1. rhodochrosite (manganese carbonate): r2SCAN0 lattice constant a 4.754 Å, lattice constant c 15.572 Å [experimental value: a = 4.768, c = 15.635 Å (rhodochrosite, single crystal, X-ray diffraction)]